Simulation summary

Cd3ZnS3Te (P3m1), (11-20) surface, 4.1 Å film by HSE06 => electron affinity 3.17 eV
HgSe (mercury selenide) (Pmmn), (100) face, film 6.5 angstroms in thickness by PBEsol => electron affinity 4.83 eV
KLiZnTe₂ (potassium lithium zinc telluride) (C2/m), (100) face, film 6.0 angstroms in thickness by HSE06 => electron affinity 1.96 eV
Sr₂HfS₄ (strontium hafnium sulfide) (Pbam), (100) face, film 14.6 angstroms in thickness by HSE06 => electron affinity 3.23 eV
K₂UF₆ (potassium uranium fluoride) (P6̄2m), (101̄0) face, film 5.7 angstroms in thickness by PBEsol => electron affinity 2.48 eV
Ga₅N₂P₃(100) surface (Imm2), film 7.1 angstroms in thickness by HSE06 => electron affinity 3.63 eV
WO₂Cl₂, 2D sheet by HSE06 => electron affinity 5.83 eV
ordered GeS₀.₅Te₀.₅(010) surface (P2₁/m), film 8.0 angstroms in thickness by HSE06 => electron affinity 4.04 eV
PbI₂ (lead iodide) (P3m1), 2D sheet, 4L by HSE12 => electron affinity 3.58 eV
Li₂InSbSe₄(100) surface (I4̄m2), film 8.4 angstroms in thickness by HSE06 (remark: doubtful: this k-mesh is coarse for a metal) => electron affinity 4.46 eV
Ga₂BiSbO₈(010) surface (Cmmm), film 10.0 angstroms in thickness by N12 => electron affinity 6.95 eV
Ga₂SSe₂(010) surface (Cm), film 11.3 angstroms in thickness by HSE12s => electron affinity 3.90 eV
KNaTl₂O₂ (potassium sodium thallium oxide) (Cm), (010) face, film 7.1 angstroms in thickness by LDA => electron affinity 2.60 eV
CaBi2O4 (C2/m), (001) surface, 12.2 Å film by HSE03 => electron affinity 3.12 eV
Mg4ZnSe5 (R3m), (11-20) surface, 4.1 Å film by HSE06 => electron affinity 3.06 eV
Rb₂ReI₆ (rubidium rhenium iodide) (Fm3̄m), (111) face, film 19.4 angstroms in thickness by TASK (remark: not the ground state) => electron affinity 3.67 eV
GeSe, 2D sheet by TASK (remark: doubtful) => electron affinity 2.64 eV
Mg2SeTe (P4/mmm), (110) surface, 8.6 Å film by HSEsol => electron affinity 3.92 eV
Na₅InS₄ (sodium indium sulfide) (P2₁/m), (100) face, film 13.4 angstroms in thickness by HISS => electron affinity 1.82 eV
RbMgCrF6 (P312), (11-20) surface, 10.5 Å film by r2SCAN+rVV10 => electron affinity 4.21 eV
Sc₂Ga₃AlN₆ (scandium gallium aluminum nitride) (Cmmm), (010) face, film 6.4 angstroms in thickness by sX-LDA => electron affinity 3.56 eV
InAl₂NP₂(100) surface (Imm2), film 5.6 angstroms in thickness by r2SCAN => electron affinity 4.29 eV
anatase-type TaNO(110) surface, film 9.7 angstroms in thickness by r2SCAN+rVV10 => electron affinity 4.13 eV
Ba₂MgAsSb, film, in (100) orientation,, thickness t ≈ 10 Å (ordered-cell indices), Ca substitution at the outermost Ba sites by HSE06 => electron affinity 2.67 eV
LiBaGaP₂ (lithium barium gallium phosphide) (C2/m), (100) face, film 10.8 angstroms in thickness by r2SCAN+D3(BJ) => electron affinity 2.51 eV
CaMgP (calcium magnesium phosphide) (I4/mmm), (100) face, film 8.2 angstroms in thickness by TASK => electron affinity 2.50 eV
SrPb₂Te₃ (strontium lead telluride) (P3̄m1), (112̄0) face, film 11.5 angstroms in thickness by PBEsol => electron affinity 3.52 eV
CaF2 (Fm-3m), (311) surface, 6.5 Å film by LDA => electron affinity 2.42 eV
HfH2Se2 (C2/m), (010) surface, 11.4 Å film by r2SCAN => electron affinity 4.64 eV
Sc₂Se₃ (scandium selenide) (Fddd), (010) face, film 5.4 angstroms in thickness by r2SCAN => electron affinity 4.04 eV
CaMgGe (calcium magnesium germanide) (Pnma), (100) face, film 18.5 angstroms in thickness by HSE03+SOC => electron affinity 1.89 eV
As₂O₃, 2D sheet by HISS => electron affinity 1.58 eV